PdSn in Pnma, (001) surface, 9.4 Å film; r2SCAN+SOC; E_vac − EF 4.4 eV
GaAlAsP in Pm; SCAN (remark: doubtful: it includes the strain energy of another functional's geometry); E_f -0.5 eV atom⁻¹
A15 V3Sn, Pb_{Sn}, 25% Pb; MS2 (remark: doubtful); electronic density of states near the Fermi level (within about 0.4 eV) 1.073 states/eV per atom
Mo2SeTe3 in P3m1, Bi_{Se}, 1 in 4; rev-vdW-DF2; computed maximum bandgap in the neighbourhood of the Fermi energy 0.252 eV; computed energy gap between occupied and unoccupied states 0.000 eV
Li3Mg2(010) in C2/m, 9.6 Å film; DFT-PBE; electronic density of states near the Fermi level (within about 0.2 eV) 0.489 states/eV per atom
TaSiC2(11-20) in P3m1, 6.4 Å film; DFT (LDA); electronic density of states near the Fermi level (within about 0.2 eV) 0.292 states/eV per atom
GaTeCl in Pnnm, sheet, 2 layers; PBE+D3(BJ); mean nearest-neighbour distance 2.351 Å; separation of the outermost nuclei along the surface normal 12.39 Å; mean layer spacing 7.208 Å
PdNiGe2(100) in Pmn2_1, 3.5 Å film; DFT-PBE; E_vac − EF 4.8 eV
Pb4S3O, sheet; DFT-PBE; directional harmonic mean hole mass ⟨1/mh*⟩⁻¹ 0.352 m_e
D019 MgCd3(0001), 12.6 Å film; DFT-PBE; E_vac − EF 4.0 eV
alpha-cristobalite silicon(IV) oxide(100) in P4_12_12, 10.1 Å film; DFT-r2SCAN; conduction band minimum below the vacuum level 4.0 eV; vs experiment: SiO2 (phase not stated): electron affinity = 0.9 eV
PbSnTe3 in R3m, (11-20) surface, 8.7 Å film; DFT-PBE; mean nearest-neighbour distance 2.914 Å; vertical distance between the film's topmost and bottommost nuclei 7.125 Å; smallest interatomic separation 2.803 Å
Pb2ZrNbO6 in Fm-3m; DFT-PBEsol (remark: doubtful: the cell and its end members may not have kept one structure); mixing enthalpy with respect to Pm-3m PbNbO3 and Pm-3m PbZrO3 10.44 meV per atom
Na2PtAs2 in Cmcm; DFT-r2SCAN (remark: doubtful: it includes the strain energy of another functional's geometry); E_f -0.5 eV atom⁻¹
Sc4AlN5(100) in C2/m, 18.0 Å film; DFT-r2SCAN; valence band maximum below the vacuum level 3.0 eV
In5P3As2 in I-4m2; DFT-PBE (remark: without LO-TO splitting); highest-frequency Γ mode without LO–TO splitting 306 cm^-1